First-principles data

According to r²SCAN+rVV10, Ga_1 on Pt(111) (remark: the program warned about an electronic state) has a shortest distance to an Pt atom at the most stable adsorption site of 2.47 Å, an elevation above the unadsorbed surface's outermost atom at the energetically lowest site of 1.90 Å, a net atomic charge from Bader analysis at the most stable site of 0.63 e, a size of the adatom's Hirshfeld spin moment at its lowest-energy binding site of 0.00 μ_B and an energy of the hcp hollow relative to the fcc hollow of -0.022 eV.